First-principles data

Within r2SCAN-D4//ωB97X-D3(BJ), the reactant complex of the gas-phase reaction HN(CH3)2 + Si(OH)(OSiH3)3 → H2O + Si(OSiH3)3(N(CH3)2) (singlet; second reactant: a molecular model of a lone silanol; surface modeled: silica) (remark: not checked against measurements) is found to have an enthalpy at 298 K relative to the separated reactants of -26.3 kJ/mol.
Within r2SCAN-D4//ωB97X-D3(BJ), an intermediate in the insertion ZrF4(g) + SiCl2(g) → Zr(SiCl2F)F3(g) (singlet, both breaking and forming bonds present) (remark: not checked against measurements) is found to have an enthalpy at 298 K relative to the separated reactants of -94.5 kJ/mol.
Within PBE0-D3(BJ)//ωB97X-D3(BJ), the NbF4···SiCl3F product complex formed by gas-phase abstraction from NbF5 by SiCl3 (doublet spin state) (remark: not checked against measurements) is found to have an enthalpy at 298 K relative to the separated reactants of -132.6 kJ/mol.
the pre-reaction complex of the gas-phase oxidative addition CuCl + CH3OH → CuH(CH3O)Cl (spin singlet) was studied in PW6B95-D3(BJ)//ωB97X-D3(BJ) (remark: not checked against measurements), where its enthalpy at 298 K relative to the separated reactants equals -111.1 kJ/mol.
Within PW6B95-D3(BJ)//ωB97X-D3(BJ), the reactant complex of the gas-phase abstraction TiCpCl3 + SiH3 → TiCpCl2 + SiH3Cl (doublet spin state) (remark: not checked against measurements) is found to have an enthalpy at 298 K relative to the separated reactants of -9.5 kJ/mol.
the product complex of the gas-phase ligand exchange ZrCl4 + AlI3 → ZrCl3I + AlClI2 (singlet) was studied in r2SCAN-D4//ωB97X-D3(BJ) (remark: not checked against measurements), where its enthalpy at 298 K relative to the separated reactants equals -75.4 kJ/mol.
the reactant complex of the gas-phase protolysis Rh(acac)(cod) + HCl → Rh(cod)Cl + Hacac (singlet; Hacac: acetylacetone (enol), acac: acetylacetonate, cod: 1,5-cyclooctadiene) was studied in PW6B95-D3(BJ)//ωB97X-D3(BJ) (remark: not checked against measurements), where its enthalpy at 298 K relative to the separated reactants equals -29.4 kJ/mol.
Within PW6B95-D3(BJ)//ωB97X-D3(BJ), the reactant complex of the gas-phase reaction Si(CH3)2(N(CH3)2)2 + Si(NH2)(OSiH3)3 → Si(CH3)2(N(CH3)2)(NHSi(OSiH3)3) + HN(CH3)2 (singlet; second reactant: a molecular model of an amino group on oxide; surface modeled: silicon oxynitride) (remark: not checked against measurements) is found to have an enthalpy at 298 K relative to the separated reactants of -31.3 kJ/mol.
Within PBE0-D3(BJ)//ωB97X-D3(BJ), the product complex of the gas-phase oxygen transfer RhCl(CO) + N2O → RhOCl(CO) + N2 (triplet) (remark: not checked against measurements) is found to have an enthalpy at 298 K relative to the separated reactants of -143.2 kJ/mol.
the association complex formed by ScBr3 and Al(CH3)2Cl in the gas phase before they exchange ligands to yield ScBr2Cl and Al(CH3)2Br (spin singlet) was studied in PBE0-D3(BJ)//ωB97X-D3(BJ) (remark: not checked against measurements), where its enthalpy at 298 K relative to the separated reactants equals -132.6 kJ/mol.
Within r2SCAN-D4//ωB97X-D3(BJ), the reactant adduct of the vapor-phase abstraction step ReF6 + SiH3 → ReF5 + SiH3F (in the S = 1 spin state) (remark: not checked against measurements; strong spin-orbit coupling is left out) is found to have an enthalpy at 298 K relative to the separated reactants of -11.6 kJ/mol.
Within r2SCAN-D4//ωB97X-D3(BJ), the NbBr4···CH3Br product complex formed by gas-phase abstraction from NbBr5 by CH3 (doublet spin state) (remark: not checked against measurements) is found to have an enthalpy at 298 K relative to the separated reactants of -73.9 kJ/mol.